Simulation summary

Within DFT-r2SCAN, Y₂Au₄Ga₃Al [#115] is found to have a V/N of 19.5 Å³ per atom.

Sr3Ca2Rh2 [C2/m] was studied in DFT-r2SCAN, where its shear modulus equals 13.4 GPa, its Young's modulus of elasticity equals 34.4 GPa, its Poisson's ratio (μ) equals 0.28, its density equals 4.03 g/cm^3, its bulk modulus under hydrostatic loading equals 25.7 GPa and its universal elastic anisotropy (A_U) equals 0.60.

Within r²SCAN+rVV10, Ga(NH₃)F₃ [#39] is found to have a N quadrupolar coupling magnitude of 1.67 MHz and a highest-frequency N NQR line of 1.27 MHz.

Within r²SCAN+rVV10, BaSbBr [P21/m] is found to have an ε″ (interband, 0.5 eV) of 12, an ε″ (interband, 0.75 eV) of 14, an ε″ (interband, 1 eV) of 13, an ε″ (interband, 1.25 eV) of 11, an ε″ (interband, 1.5 eV) of 11 and an ε″ (interband, 2 eV) of 13.